DFT results

A Br atom (in Br3Si; bonded to Si, and to Hf of the surface; one of 2 alike) of reacted SiBr4 (split into Br3Si (on Hf and O) and Br (on Hf)) on hydroxylated m-HfO2(-111) with terminal and bridging OH coverages of 2.3 and 2.3 nm⁻² (at a coverage of 0.76/nm²) was studied in r2SCAN+rVV10 (remark: other products may be lower), where its bond length Br-Si equals 2.32 Å, its bond length Br-Hf (to the surface) equals 2.88 Å and its height above the adsorbate-free surface's top heavy atom equals 1.0 Å.